{"compound": "a-InGaZnO (In:Ga:Zn = 2:1:1)", "system": "O atom (neighbours Ga at 1.90 Å (which has 4 O), In at 2.11 Å (4 O), In at 2.17 Å (5 O); 2.44 Å from the defect) at an O vacancy (charge +1; the missing O was bonded to 3 In and 1 Zn; nearest metals In at 2.1 Å, Zn at 2.2 Å, In at 2.3 Å, In at 2.5 Å and Ga at 3.3 Å)", "method": "LAK on r²SCAN geometries", "remark": "not checked against measurements; a learned potential made the glass; it may ionize in a larger cell; this form is never the stable one in HSE06", "¹⁷O isotropic hyperfine coupling constant [MHz]": -96.0, "¹⁷O hyperfine principal value (smallest in magnitude) [MHz]": -91.0, "intermediate-magnitude ¹⁷O A-tensor principal component [MHz]": -91.0, "¹⁷O hyperfine coupling A_zz (largest-magnitude principal value) [MHz]": -107}
{"compound": "the gas-phase reaction MnCp(CO)2(py) → MnCp(CO)(py) + CO", "system": "py: pyridine", "method": "ωB97M(2)//PBE0-D3(BJ)", "remark": "this method missed its lab check; far from the other functionals; a ground state's spin is unsure", "BDE_298 [kJ mol⁻¹]": 267.3}
{"compound": "the gas-phase dissociation CHF=CH⁻ → C2H2 + F⁻", "system": "parent molecule: 2-fluorovinyl radical", "method": "ωB97M-V//ωB97X-D3(BJ)", "remark": "not checked against measurements", "0 K dissociation energy [eV]": 0.21}
{"compound": "amorphous SiO2 with 4.1 OH per nm²", "system": "surface Si atom (bonded to 3 O, and to O of the adsorbate; 1.6 Å below the adsorbate-free surface's top heavy atom) beside reacted Hf(OEt)4 (split into C6H15HfO3 (on O) and C2H5O (on Si)), coverage 0.34 per nm²", "method": "PBEsol ΔSCF on r²SCAN+rVV10 geometries", "remark": "its lab check passed, but had no case like this; one small patch, and a learned potential made the glass; the surface is metastable, as it has a lower form; other products may be lower", "Si 2p3/2 core-electron binding energy (CEBE) from the adsorbate-free substrate's vacuum level on a scale anchored to one measured line [eV]": 108.57, "Si 2p3/2 binding energy shift relative to the substrate peak [eV]": -0.02}
{"compound": "loss of one H atom from adsorbed MoHOF3 to the Mo(110) surface, leaving MoOF3* and H*", "method": "rev-vdW-DF2", "remark": "this method missed its lab check", "barrier height from the adsorbed reactant to the transition state [eV]": 0.27}
{"compound": "ligand-transfer intermediate in the gas-phase reaction CoCl2 + BH3 → CoHCl + BH2Cl", "system": "quartet, with both the old and the new bonds", "method": "PW6B95-D3(BJ)//ωB97X-D3(BJ)", "remark": "not checked against measurements", "relative enthalpy at 298 K (vs. separated reactants) [kJ mol⁻¹]": -120.1}
{"compound": "zinc-blende ZnSe", "space_group": "F-43m", "system": "Sn on Zn's site, charge +2, no free-carrier scattering, 1e20 defects/cm³", "method": "HSE06 (partly with r²SCAN force constants) + T-matrix and Boltzmann transport", "remark": "the same calculation in r2SCAN missed its lab check on dopants that give free carriers; the defect's scattering is probably a little low; the change in the bonds probably reaches beyond the atoms calculated", "200 K lattice thermal conductivity [W m⁻¹ K⁻¹]": 20.1, "400 K lattice thermal conductivity [W m⁻¹ K⁻¹]": 10.4, "600 K lattice thermal conductivity [W m⁻¹ K⁻¹]": 6.73}
{"compound": "the reaction CH2CH2CH2C* → CHCH2CH2C* + H* on Ru(0001)", "method": "harmonic transition-state theory on r²SCAN+rVV10//rev-vdW-DF2", "remark": "the same calculation in rev-vdW-DF2 missed its lab check on barriers", "log₁₀ of the forward rate constant k_f (s⁻¹) at 200 °C": 10.4, "log₁₀ of the forward rate constant k_f (s⁻¹) at 300 °C": 10.9, "log₁₀ of the forward rate constant k_f (s⁻¹) at 400 °C": 11.3, "log10 of the reverse rate constant in s⁻¹ at 300 °C, per site at unit coverages": 7.3}
{"compound": "the reaction NH2NH* → NH2N* + H* on Cu(111)", "method": "rev-vdW-DF2", "N-H separation at the saddle point for the dissociating bond [Å]": 1.52, "absolute value of the transition-state imaginary frequency, frozen slab [cm^-1]": 843, "net Bader charge of the adsorbate at the transition state [e]": -0.47, "ZPVE correction to the forward barrier height [eV]": -0.26}
{"compound": "Ge-doped t-Hf0.5Zr0.5O2 (P42/nmc, 6.25% Ge on cation sites)", "system": "film constrained in plane to the (111) net of the polar phase, biaxially strained by +1%, own lowest-energy orientation, alloy modeled by one Hf15Zr15Ge2O64 SQS", "method": "DFT (r2SCAN)", "remark": "not checked against measurements; the tetragonal cell is distorted, and is tetragonal only on average", "computed band-gap energy (counting any defect levels) [eV]": 4.8}
{"compound": "bare Rh(111) substrate", "system": "ordered monolayer of the thiol C18H38S (R-SH → RS* + ½ H2, R = octadecyl), 1-molecule cell, 4.02 molecules/nm²", "method": "rev-vdW-DF2", "number of gauche defects in the tails [per cell]": 0, "average number of bonds formed with the substrate [per molecule]": 3, "average S–Rh bond length (molecule–surface) [Å]": 2.50}
{"compound": "transition state of the first step in aqueous-phase Ge-O cleavage of the GeO2 model compound GeF3-OGe(OH)3 by HF plus H3O⁺", "system": "3 further explicit waters, etchant at 1 mol/L, its parts already together, associative path; at this point: Ge-O forms", "method": "B3LYP-D4/C-PCM", "interatomic distance r(Ge-O) for the bond to the departing group [Å]": 1.715, "imaginary frequency (absolute value) [cm^-1]": 78, "interatomic distance r(Ge-O) for the developing bond [Å]": 3.459, "bond angle between the attacking and departing groups [degrees]": 63}
{"compound": "dissociation step IrCl(CO)2(ad) → IrCl(CO)(ad) + CO(ad) on Ir(111) precovered with 3.9 × 10¹⁴ CO/cm²", "system": "lateral cell area: 1.03 nm²", "method": "RPBE//rev-vdW-DF2", "remark": "this method puts whole depositions too far uphill", "surface reaction energy ΔE, each adsorbate in its own cell [eV]": -0.17}
{"compound": "P_Sn defect in a free-standing 1T-SnS2 monolayer", "method": "rev-vdW-DF2", "remark": "not checked against measurements", "formation energy when neutral (from black P and α-Sn) [eV]": 1.84}
{"compound": "monoclinic ZrO2, space group P21/c, with Al on 6.25% and Ta on 6.25% of cation sites", "system": "film constrained in plane to the (001) net of the polar phase, biaxially strained by 0%, own lowest-energy orientation, alloy modeled by one Zr28Al2Ta2O64 SQS", "method": "DFT (PBEsol)", "remark": "not checked against measurements", "mean static k value at fixed strain": 21.3, "static ε_zz at fixed strain, z along the film normal, the long axis along z and the twofold axis normal to z": 17.5, "⟨ε_∞⟩": 5.31, "lowest principal static κ at fixed strain": 17.3, "intermediate principal low-frequency dielectric constant at constant strain, ionic plus electronic": 23.2, "highest principal static relative permittivity at constant strain": 23.3}
{"compound": "single Ag atom on a pristine 2D GaSe sheet, one monolayer thick and freestanding", "system": "at the top of the penetration barrier", "method": "r²SCAN+rVV10", "deformation energy of the sheet [eV]": 2.42}